RPBE//rev-vdW-DF2 predicts that HCOOH* dissociation to CHOH* + O* on C₂H₅/Ru(10-15) with 5.9 C₂H₅ species/nm² (A = 1.35 nm²) (remark: not checked against measurements; the layer rearranges into a higher form than its reference, and a lower one may exist; the layer rearranges into a lower form than its reference; the layer has a lower arrangement that the search missed; the search may have missed a lower arrangement of the layer) has a reaction energy E_rxn, non-interacting separate adsorbates of -0.50 eV.

LAK on r²SCAN geometries gives an O atom (bonded to 2 In and 2 Ga; 3.27 Å from the defect) at interstitial H (charge +1; as a hydroxyl; nearest metals Ga at 2.3 Å, Ga at 2.5 Å, In at 2.5 Å, Ga at 2.6 Å and Ga at 3.0 Å) in a-In-Ga-O (cation ratio In:Ga = 1:5) (remark: such values missed their lab check; a learned potential made the glass) a ¹⁷O C_Q of 3.61 MHz.

PBEsol on HSE06 geometries gives interstitial H (charge +1; 4.0 Å into the β-Ga2O3 from the interface; nearest its centre are H at 0.0 Å, O at 1.0 Å and O at 2.3 Å) in a stack of amorphous Al₂O₃ film on a β-Ga₂O₃(-201) substrate (remark: atoms' shifts narrowly missed their lab check; one small model of the interface; the glass has partly ordered) an initial-state O 1s binding energy shift due to the defect, for a single atom 1.0 Å from the defect centre of 1.91 eV, an initial-state O 1s binding energy shift due to the defect, for a single atom 2.3 Å from the defect centre of 0.41 eV, an initial-state Ga 2p binding energy shift due to the defect, for a single atom 2.4 Å from the defect centre of 0.66 eV, an initial-state O 1s binding energy shift due to the defect, for a single atom 2.4 Å from the defect centre of 0.36 eV, a defect-induced initial-state Ga 2p binding-energy shift for one atom 2.6 Å from the defect center (lower-valued of 2 site types at that distance) of 0.35 eV and a defect-induced initial-state Ga 2p binding-energy shift for one atom 2.6 Å from the defect center (higher-valued of 2 site types at that distance) of 0.65 eV.

HSE06+D3(BJ)//r²SCAN+rVV10 gives Mn cluster with 2 atoms on a free-standing MoS₂ single layer containing V_S at one in 16 top S sites (without surface reaction) (remark: the same calculation in r2SCAN+rVV10 missed its lab check; only one of the forms has an atom in the vacancy; the heaped form may be barely stable, or a saddle; its magnetic state differs between methods; the flat form isn't level) a heaped or upright form energy, taken relative to the flat-lying form of 2.49 eV.

r2SCAN gives an O atom (bonded to 2 Ga and 1 Zn; 2.97 Å from the defect) at an O vacancy holding one H (charge -1; as H on metal; the missing O was bonded to 2 Ga and 1 Zn; nearest metals Zn at 1.7 Å, Ga at 1.9 Å, Zn at 2.5 Å, Zn at 3.0 Å and Ga at 3.1 Å) in a-Ga-Zn-O (cation ratio Ga:Zn = 1:1) (remark: not checked against measurements; a learned potential made the glass; metals trap two of the electrons; includes a lasting rearrangement of the glass; without the cell's charged background, about 0.2 eV higher per unit of positive charge; with the core hole its sign may differ) an O 1s BE shift (initial state only) vs. mean O BE of the defect-free film of 0.00 eV and an initial-state oxygen 1s core-electron binding energy minus that of the same atom without the defect of -0.07 eV.

DD-r²SCAN + one-dimensional multiphonon theory with HSE06 coupling gives an Os dopant on a Ti site in rutile O₂Ti (spin state with total moment 0 μB for defect charge +4 and 1 μB for defect charge +3) (remark: an unsure charge correction; depends on the cell's size; the host also self-traps holes; other routes probably dominate; such values missed their lab check badly, and real capture can be far faster) a hole capture cross section by direct multiphonon emission at 300 K for the defect in charge state +3 of 4.5e-19 cm².

B3LYP-D4/C-PCM with no outer waters gives the uncharged aqueous species [Ba(HO₂)(OH)(H₂O)₆] (distorted square antiprismatic, singlet, ligand bound by 1 OH, protonated at coordinated O; ligand, in any protonation state: peroxide) an O–H distance for the bond involving the most positive hydrogen atom of 0.970 Å, a zero point energy E_ZP of 440.2 kJ mol⁻¹ and a Ba coordination number of 8.

RPBE//r²SCAN+rVV10 gives the etch step (*Si)3SiF + NF3(g) → (*Si)2SiF2 + *Si(NF2) (NF3 breaking the Si-Si back bond) on Si(111) with one F bonded to every outermost Si atom (cell area 1.15 nm²) (remark: not checked against measurements) an E_ads before reaction (negative = bound) of 0.18 eV and a lowest reaction energy found among the sites, separated reactants to product of 0.08 eV.

RPBE//rev-vdW-DF2 predicts that the reaction NiCp(NO)* + H* → Ni(NO)* + CpH* on Ni/Si-terminated NiSi(111) precovered with 2.6 H per nm² (A = 1.16 nm²) (remark: the layer rearranges into a higher form than its reference, and a lower one may exist; a lower path, on which other bonds change too, may exist; only an estimate, as no saddle converged; further bonds break past the saddle) has an activation energy E_a (reference: reactants adsorbed separately) of 2.27 eV.

PBEsol on HSE06 geometries gives a Hf dopant on a La site complexed with an O self-interstitial in hexagonal La₂O₃ (charge 0, spin 1/2, about Cs symmetry, nucleus: La with 7 O at 2.33 to 2.92 Å, 5.27 Å from the atom with the most spin) (remark: this charge is never the stable one; the isotropic part lacks core polarization) an isotropic hyperfine constant a_iso of ¹³⁹La of -5.06 MHz and an anisotropic HF constant b of ¹³⁹La (defined by A∥ = a + 2b) of 0.39 MHz.

r²SCAN on HSE06 geometries gives a Sc dopant on a Ga site complexed with a N self-interstitial in α-GaN (charge +1, spin 1, about Cs symmetry, nucleus: N with 1 N at 1.26 Å, 1 Ga at 1.93 Å and 1 Sc at 2.12 Å, part of the defect and with the most spin) a ¹⁴N nuclear quadrupole coupling constant of -0.81 MHz and a net spin within the atom's Voronoi cell of 0.833 electrons.

rev-vdW-DF2 predicts that the elementary step Al(CH₃CH(CH₂)CH₃)2(CH₂CHCH₂)(ads) → Al(CH₃CH(CH₂)CH₃)(CH₂CHCH₂)(ads) + CH₃CH(CH₂)CH₃(ads) on the Al termination of Ni₂Al₃(10-11) (remark: the barrier may be too low, as DFT didn't follow the whole path) has a TS Al···C distance (bond cleavage) of 2.59 Å, an absolute value of the transition-state imaginary frequency, frozen slab of 69 cm^-1, a net adsorbate charge at the transition state from Bader analysis of -2.34 e and a ZPVE correction to the forward barrier height of -0.04 eV.